Relaxed structures from a DFT study of one Y atom on free-standing monolayer 1H-MoTe2 with one Mo vacancy

They can include metastable forms and reference structures, such as a clean host or a free molecule. Learned potentials proposed many of the starting structures, and made any amorphous part.

A slab (Mo20Te42Y, net moment 1 μB), relaxed in r2SCAN+rVV10:
63
Lattice="15.928 3.0653 0 -10.6187 12.2614 0 0 0 18" pbc="T T F"
Te -5.293 11.236 6.348
Te 3.493 2.034 6.432
Te 7.048 2.042 6.368
Te -1.776 5.133 6.358
Te 1.77 5.138 6.363
Te 5.299 5.108 6.371
Te 8.851 5.099 6.377
Te 12.42 5.086 6.436
Te -3.555 8.188 6.367
Te -0.004 8.165 6.365
Te 3.552 8.194 6.369
Te 7.082 8.173 6.376
Te 10.63 8.153 6.366
Te -1.753 11.245 6.366
Te 1.771 11.234 6.369
Te 8.854 11.227 6.374
Te 5.316 11.266 6.411
Te -0.027 14.294 6.351
Te -8.896 11.268 6.626
Te 3.588 14.332 6.629
Te -0.007 1.963 6.664
Mo 8.824 3.039 8.165
Mo 12.238 3.02 8.228
Mo 5.297 3.077 8.18
Mo -1.811 3.209 8.233
Mo 1.796 3.21 8.234
Mo -0.006 6.135 8.184
Mo 7.072 6.124 8.165
Mo 10.612 6.126 8.181
Mo -3.543 6.151 8.163
Mo 3.538 6.163 8.166
Mo -5.319 9.211 8.179
Mo -1.77 9.199 8.155
Mo 1.756 9.188 8.163
Mo 5.32 9.203 8.181
Mo 8.875 9.177 8.166
Mo -6.936 12.233 8.226
Mo -3.528 12.249 8.161
Mo 3.492 12.155 8.232
Mo 7.135 12.158 8.232
Mo 0.012 12.267 8.18
Te 7.056 2.036 9.963
Te 3.541 2.056 9.985
Te 5.305 5.122 9.965
Te 8.834 5.095 9.959
Te 12.375 5.109 9.982
Te -1.801 5.218 10.024
Te 1.794 5.223 10.023
Te -7.012 8.103 10.008
Te -3.537 8.19 9.957
Te -0.014 8.183 9.963
Te 3.544 8.191 9.966
Te 7.093 8.159 9.961
Te 10.632 8.163 9.968
Te -5.211 11.216 10.022
Te -1.762 11.23 9.957
Te 1.711 11.173 10.009
Te 5.316 11.209 10.009
Te -0.11 14.272 10.025
Te -0.007 2.343 10.137
Te -8.611 11.106 10.109
Te 3.301 14.167 10.11
Y -0.001 0.009 11.652

A slab (Mo20Te42Y, net moment 1 μB), relaxed in r2SCAN+rVV10:
63
Lattice="15.928 3.0653 0 -10.6187 12.2614 0 0 0 18" pbc="T T F"
Te 7.045 2.029 6.349
Te -0.047 2.156 6.301
Te 1.766 5.151 6.314
Te 3.477 1.98 6.419
Te 10.615 2.046 6.404
Te -1.781 5.117 6.356
Te 5.281 5.11 6.377
Te 8.821 5.107 6.37
Te 12.363 5.103 6.367
Te -7.063 8.181 6.431
Te -3.531 8.183 6.392
Te 0.023 8.191 6.392
Te 3.559 8.207 6.41
Te 7.07 8.199 6.408
Te 10.613 8.179 6.4
Te -5.28 11.197 6.389
Te -1.732 11.248 6.383
Te 1.807 11.278 6.409
Te 5.33 11.322 6.609
Te 3.674 14.431 6.703
Te -8.965 11.286 6.789
Mo 1.714 3.17 8.136
Mo -1.867 3.11 8.175
Mo 5.288 3.058 8.155
Mo 8.789 3.052 8.16
Mo 12.276 3.141 8.235
Mo 0.012 6.115 8.156
Mo 3.502 6.136 8.176
Mo 7.067 6.134 8.175
Mo 10.6 6.113 8.174
Mo -3.524 6.15 8.182
Mo -5.275 9.174 8.238
Mo -1.758 9.204 8.179
Mo 1.782 9.217 8.207
Mo 8.856 9.189 8.217
Mo -3.513 12.255 8.168
Mo 0.018 12.253 8.213
Mo 5.32 9.133 8.255
Mo -6.925 12.199 8.257
Mo 3.386 12.23 8.347
Mo 7.284 12.181 8.37
Te -0.042 1.948 9.781
Te 3.485 2.085 9.934
Te 7.033 2.042 9.962
Te 10.506 2.051 9.995
Te -1.761 5.121 9.975
Te 1.742 5.119 9.993
Te 5.286 5.094 9.952
Te 8.821 5.09 9.961
Te 12.346 5.177 10.016
Te -0.001 8.15 9.964
Te 3.508 8.126 10.011
Te 7.112 8.114 10.019
Te 10.645 8.148 9.974
Te -3.481 8.159 10.003
Te -5.156 11.212 10.048
Te -1.763 11.235 9.981
Te 5.319 11.155 10.028
Te -6.924 8.063 10.124
Te 1.666 11.17 10.101
Te 3.221 14.338 10.182
Te -8.453 11.197 10.273
Y 5.297 13.462 11.699

A slab (Mo20Te42Y, net moment 1 μB), relaxed in r2SCAN+rVV10:
63
Lattice="15.928 3.0653 0 -10.6187 12.2614 0 0 0 18" pbc="T T F"
Te -0.001 2.268 7.123
Te -8.656 11.128 7.124
Te 3.342 14.193 7.123
Te 3.502 2.033 7.242
Te 7.046 2.043 7.199
Te 5.304 5.119 7.204
Te 8.842 5.102 7.205
Te 12.415 5.084 7.244
Te -1.786 5.187 7.166
Te 1.79 5.201 7.166
Te -7.012 8.111 7.165
Te 10.634 8.149 7.198
Te -3.536 8.178 7.201
Te -0.008 8.177 7.2
Te 3.552 8.203 7.199
Te 7.087 8.175 7.205
Te -5.237 11.214 7.166
Te -1.772 11.234 7.2
Te 1.707 11.188 7.167
Te 5.315 11.277 7.242
Te -0.093 14.278 7.165
Mo 8.814 3.049 9
Mo 12.235 2.986 9
Mo 5.295 3.076 9
Y 15.924 3.065 9
Mo -1.785 3.224 9
Mo 1.776 3.235 9
Mo -3.539 6.143 9
Mo -0.001 6.143 9
Mo 7.077 6.131 9
Mo 10.615 6.117 9
Mo 3.541 6.169 9
Mo -5.302 9.192 9
Mo -1.771 9.196 9
Mo 1.756 9.191 9
Mo 5.322 9.203 9
Mo 8.88 9.176 9
Mo -6.937 12.196 9
Mo 3.408 12.171 9
Mo 7.22 12.17 9
Mo -3.532 12.254 9
Mo -0.012 12.258 9
Te 3.502 2.033 10.758
Te 7.046 2.043 10.801
Te 5.304 5.119 10.797
Te 8.842 5.102 10.796
Te 12.415 5.084 10.757
Te -1.786 5.187 10.834
Te 1.79 5.201 10.835
Te -7.012 8.111 10.835
Te 10.634 8.148 10.802
Te -3.536 8.178 10.8
Te -0.008 8.177 10.801
Te 3.552 8.203 10.802
Te 7.087 8.175 10.795
Te -5.237 11.214 10.834
Te -1.772 11.234 10.8
Te 1.707 11.188 10.834
Te 5.315 11.277 10.758
Te -0.093 14.278 10.836
Te -0.001 2.268 10.877
Te -8.656 11.128 10.876
Te 3.342 14.193 10.877
